Simulation summary

HISS run on LiZn2GaAl in I-4m2, #119 finished: calculated E_gap = 0.0 eV